Computed values

| Compound | System | Method | Remark | Site-projected s spin magnetisation (PAW sphere) [electrons] | on-site p spin magnetisation within the PAW radius [electrons] |
|---|---|---|---|---|---|
| amorphous InGaZnO4 | O atom (neighbours Zn at 2.09 Å (which has 4 O), In at 2.10 Å (4 O), In at 2.29 Å (6 O), In at 2.34 Å (6 O); H at 2.17 Å; 2.17 Å from the defect) at interstitial H (charge 0; as H on metal; nearest metals Zn at 1.7 Å, In at 2.1 Å, In at 2.7 Å, In at 3.1 Å and Ga at 3.3 Å) | HSE06 on r2SCAN geometries | a learned potential made the glass; the structure isn't a minimum in HSE06; this form is never the stable one in HSE06 | 0.008 | 0.180 |